DFT results

CdZnBa3Sb4 (space group Cm, #8) by PBEsol -> E_form -0.78 eV atom⁻¹
Al2MgCa2Se6 (space group P1, #1) by rSCAN (remark: doubtful: it includes the strain energy of another functional's geometry) -> E_form -1.43 eV atom⁻¹